Computed values

r2SCAN meta-GGA predicts that Sc6C2NS2 [C2/m] has a mean imaginary part of the interband dielectric function from 800 to 2500 nm of 10. r2SCAN meta-GGA gives ScTi3Ga3 [P63/m] a mean imaginary part of the interband dielectric function from 800 to 2500 nm of 37.